Calculated properties

orthorhombic Ba₂ScNbO₆ (barium scandium niobium oxide) (Amm2) ((010) biaxial strain, ε = -4.5%) was studied in mBJ, where its calculated min. direct gap equals 1.749 eV.
MgZn3Hg2Te6 (C2) (+1.6% biaxial strain in the (001) plane, other dimensions held) was studied in revM11, where its calculated min. direct gap equals 5.388 eV.
Within HSE06@PBE, Zn2CdTe3 (Cmc21) is found to have a calculated min. direct gap of 1.822 eV.
Within r2SCAN+rVV10, C6N6O3 (P21) is found to have a calculated min. direct gap of 3.028 eV.